Calculated properties

Within r2SCAN, the V_N–V_Ga complex in hexagonal gallium(III) nitride (net spin 1 μB at charge +1 and 0 μB at charge 0) (remark: such barriers missed their lab check, and real ones can be far lower) is found to have a classical capture barrier from the configuration-coordinate curves (electron capture at charge +1) of 0.56 eV, a Marcus capture barrier (electron capture at charge +1) of 0.83 eV and a Marcus capture barrier (hole capture at charge 0) of 0.06 eV. Co_Hf in ordered Hf0.5Zr0.5O2 (space group Pc) (net spin 2 μB at charge +1 and 3 μB at charge 0, in a metastable form at charge 0) was studied in r2SCAN (remark: the same atoms are lower as another defect; a lower electronic state was found; the host also self-traps holes; from an extrapolated curve; such barriers missed their lab check, and real ones can be far lower), where its classical capture barrier from the configuration-coordinate curves (hole capture at charge 0) equals 0.05 eV and its Marcus capture barrier (hole capture at charge 0) equals 0.05 eV. Within HISS, H_i in cubic diamond (carbon) (net spin 0 μB at charge +1 and 1 μB at charge 0) (remark: from an extrapolated curve; such barriers missed their lab check, and real ones can be far lower) is found to have a classical capture barrier from the configuration-coordinate curves (electron capture at charge +1) of 0.74 eV. Within HISS, the V_O–Sn_Hf complex in monoclinic hafnia (space group P2_1/c) (on the O site with 3 Hf neighbours at a mean 2.08 Å, net spin 0 μB at charge +2 and 1 μB at charge +1, in a metastable form at charge +1) (remark: one charge is never the lowest (negative U); such barriers missed their lab check, and real ones can be far lower) is found to have a classical capture barrier from the configuration-coordinate curves (electron capture at charge +2) of 0.24 eV and a Marcus capture barrier (electron capture at charge +2) of 0.09 eV. Within HISS, Ir on Ga's site in CuAu-I ordered InGaAs2 (space group P-4m2) (net spin 0 μB at charge +2 and 1 μB at charge +1) (remark: from an extrapolated curve; such barriers missed their lab check, and real ones can be far lower) is found to have a classical capture barrier from the configuration-coordinate curves (electron capture at charge +2) of 0.67 eV. Ag_Si in beta-silicon nitride (net spin 4 μB at charge +1 and 3 μB at charge 0) was studied in HISS (remark: the spin is unsure; a real capture probably passes through an excited state; such barriers missed their lab check, and real ones can be far lower), where its classical capture barrier from the configuration-coordinate curves (hole capture at charge 0) equals 0.00 eV and its Marcus capture barrier (hole capture at charge 0) equals 0.00 eV. Within r2SCAN, Rh_i in 4H-silicon carbide (net spin 2 μB at charge +1 and 1 μB at charge 0, in a metastable form at charge +1) (remark: a lower electronic state was found; the carrier changes its orbital on the way; from an extrapolated curve; such barriers missed their lab check, and real ones can be far lower) is found to have a classical capture barrier from the configuration-coordinate curves (hole capture at charge 0) of 0.00 eV. Within HSE06, the H_i–V_Ge complex in diamond-cubic germanium (space group Fd-3m) (net spin 1 μB at charge -2 and 0 μB at charge -3) (remark: less sure for a partly filled level; from an extrapolated curve; such barriers missed their lab check, and real ones can be far lower) is found to have a classical capture barrier from the configuration-coordinate curves (electron capture at charge -2) of 0.07 eV.